{"compound": "Ba12Lu5Bi9O42", "space_group": "C2/m", "method": "r2SCANh", "computed band gap [eV]": 0.9}
{"compound": "VPdGe", "space_group": "I-4m2, no. 119", "method": "r2SCAN", "volume [Å³/atom]": 17}
{"compound": "Rb3AgO(NO3)F", "space_group": "P-6, no. 174", "method": "derived from DFT (r2SCAN)", "band gap of the r2SCAN run from which G0W0 starts [eV]": 0.82}
{"compound": "MoMnRuIr5", "space_group": "Amm2, no. 38", "method": "r2SCAN", "energy of formation [eV/atom]": -0.3}
{"compound": "Mn3Co", "space_group": "P42/mnm, no. 136", "method": "r2SCAN", "density [g/cm³]": 7.15, "energy above competing phases [meV/atom]": 22, "cohesive energy [eV/atom]": 3.75, "states at Fermi level [per eV per atom]": 0.53}
{"compound": "AgGaS2 (silver gallium sulfide)", "space_group": "Fd-3m, no. 227", "system": "(311)-oriented surface", "method": "r2SCAN", "remark": "perhaps lowered by a distortion", "surface energy [J/m2]": 0.3}
{"compound": "LuIrO4", "space_group": "Pnnm, no. 58", "method": "HSE06", "computed least direct gap [eV]": 2.04, "density [g/cm³]": 9.15}
{"compound": "Fe2Se3 (iron(III) selenide)", "space_group": "C2/c, no. 15", "method": "a test of r2SCAN's magnetic order (no splitting calculated)", "mean altermagnetic splitting in HSE06 [eV]": 0.000}
{"compound": "Ta2Mo2C3", "space_group": "I4/mmm, no. 139", "method": "r2SCAN", "bulk modulus [GPa]": 302}
{"compound": "MoCo", "space_group": "P21/m, no. 11", "method": "PBEsol", "volume [Å³/atom]": 13}
{"compound": "NiCr3O6", "space_group": "P-1", "method": "r2SCAN+U", "volume [Å³/atom]": 10}
{"compound": "Gd2Zn2O5", "space_group": "P2/m", "method": "r2SCAN", "computed least direct gap [eV]": 2.56}
{"compound": "Cs2SiSb2", "space_group": "Ibam", "method": "diffusion Monte Carlo on cohesion (with LDA's fixed nodes, against r2SCAN)", "correction by diffusion Monte Carlo to the cohesive energy [eV per atom]": 0.02}
{"compound": "Cs2Ga6Ge3Te14(20-21) slab", "space_group": "P-3m1, no. 164", "method": "r2SCAN+rVV10", "surface energy [J/m2]": 0.4}
{"compound": "AlSiNSeF2", "space_group": "Pm, no. 6", "method": "r2SCAN+rVV10", "energy of formation [eV/atom]": -2.2}
{"compound": "Ba2CoFe2O7", "space_group": "P-421m, no. 113", "method": "r2SCAN+U", "density [g/cm³]": 4.73, "energy above competing phases [meV/atom]": 63}
{"compound": "CmPS3", "space_group": "P21/m", "method": "r2SCAN", "energy of formation [eV/atom]": -1.2}
{"compound": "TiV2O6", "space_group": "Pbcn, no. 60", "method": "r2SCAN+U", "remark": "the magnetic order is undecided", "largest atomic moment [μB]": 0.79, "magnetisation [T]": 0.26, "lead of parallel spins over the best other order [meV per magnetic atom]": 1}
{"compound": "YSnVS5", "space_group": "Pbam, no. 55", "method": "r2SCAN+rVV10", "computed band gap [eV]": 0.2}
{"compound": "β-tellurium trioxide", "method": "r2SCAN+rVV10", "bulk modulus [GPa]": 118}
{"compound": "Cu3Ga2P4", "space_group": "P-42m", "method": "r2SCAN+rVV10", "volume [Å³/atom]": 17}
{"compound": "Sb2As2Se3", "space_group": "R-3m, no. 166", "method": "r2SCAN+D4", "shear modulus [GPa]": 23, "Young's modulus [GPa]": 57}
{"compound": "FeRhPd6", "space_group": "Fm-3m, no. 225", "method": "r2SCAN", "volume [Å³/atom]": 15}
{"compound": "Nb3As4", "space_group": "Cm, no. 8", "method": "r2SCAN+rVV10", "density [g/cm³]": 7.75, "energy above competing phases [meV/atom]": 11, "cohesive energy [eV/atom]": 5.38, "states at Fermi level [per eV per atom]": 0.16}
{"compound": "KSr9Ti6V4N20", "space_group": "P1, no. 1", "method": "r2SCAN", "computed band gap with spin-orbit coupling [eV]": 0.24}
{"compound": "HgInTe2", "space_group": "R-3m", "method": "r2SCAN+rVV10", "net moment [μB/atom]": 0.0}
{"compound": "Co3Rh4Pt", "space_group": "P4/mmm", "method": "r2SCAN", "largest atomic moment [μB]": 2.25, "magnetisation [T]": 1.05, "size of the spin polarisation at Fermi level [%]": 18, "lead of parallel spins over the best other order [meV per magnetic atom]": 42}
{"compound": "BaCaSi", "space_group": "Pnma, no. 62", "method": "r2SCAN", "computed band gap [eV]": 0.4}
{"compound": "Ni3Hg2S2", "space_group": "R-3m, no. 166", "method": "r2SCAN", "energy of formation [eV/atom]": -0.3}
{"compound": "Bi2FeO5", "space_group": "P1, no. 1", "method": "r2SCAN", "computed least direct gap [eV]": 0.22}
{"compound": "Ti5Cu8Zn3", "space_group": "Pm-3m", "method": "PBEsol", "largest atomic moment [μB]": 0.75, "magnetisation [T]": 0.13, "size of the spin polarisation at Fermi level [%]": 8, "lead of parallel spins over the best other order [meV per magnetic atom]": 8}
{"compound": "BaNi3Se4", "space_group": "P-1, no. 2", "method": "r2SCAN", "energy of formation [eV/atom]": -0.8}